DFT results

Q: What does r²SCAN+rVV10 give for CuCN2 in Cmcm?
A: The closest C–N contact distance is 1.23 Å and the closest Cu–N contact distance is 2.00 Å.

Task: estimate the r²SCAN and r²SCAN+rVV10 result for ordered Hg₀.₂Cd₀.₈S in #160 (remark: signs depend on the cell's orientation).
Answer: r22 Pockels coefficient 5.67 pm/V, r33 Pockels coefficient -4.69 pm/V, r13 Pockels coefficient 3.16 pm/V and r51 Pockels coefficient 3.09 pm/V

Q: What does r2SCAN give for BeSeO3·H2O in P212121 (at 300 K)?
A: The frequency below which phonons contribute 50% of κL in 100 nm grains is 54 1/cm and the frequency below which phonons contribute 90% of κL in 100 nm grains is 265 1/cm.

Q: What does r²SCAN + spin-orbit coupling give for Ge7Si25 in P1 (remark: The undoped crystal's own electrons and holes change the coefficient by 10 μV/K or more up to 10¹⁹ per cm³ at 900 K, and the second set's often at heavier doping and lower temperature too. Those values hang on the gap, and on giving electrons and holes the same relaxation time. r2SCAN usually makes a gap too narrow. HSE06 gives these bands a gap of 1.04 eV)?
A: The intrinsic S at T = 600 K (DOS scattering model) is 69 μV/K and the intrinsic S at T = 900 K (DOS scattering model) is 71 μV/K.

Task: estimate the HSE06 + spin-orbit coupling result for holes in ordered Hf₀.₅Zr₀.₅S₃ in #6.
Answer: Seebeck coefficient α for a doping density of 1e+18/cm³ at 900 K 748 μV/K, Seebeck coefficient α for a doping density of 1e+19/cm³ at 900 K 550 μV/K, Seebeck coefficient α for a doping density of 1e+20/cm³ at 900 K 353 μV/K and Seebeck coefficient α for a doping density of 1e+21/cm³ at 900 K 168 μV/K

Task: estimate the r2SCAN result for Ga₂Zn₃Se₆ in #146.
Answer: single-crystal elastic constant C15 0.0 GPa

Task: estimate the r²SCAN + spin-orbit coupling result for conduction electrons in AlAgBaF₆ in #149.
Answer: Seebeck coefficient α for a doping density of 1e+18/cm³ at 900 K -576 μV/K, Seebeck coefficient α for a doping density of 1e+19/cm³ at 900 K -379 μV/K and Seebeck coefficient α for a doping density of 1e+20/cm³ at 900 K -191 μV/K

Q: What does r²SCAN+rVV10 give for Cu2ZnMnTe4 in I-42m (at 300 K)?
A: The median free path of the heat carriers is 64 nm, the median group speed of heat-conducting phonon modes is 1.5 km s⁻¹ and the median relaxation time τ of the heat carriers is 42 ps.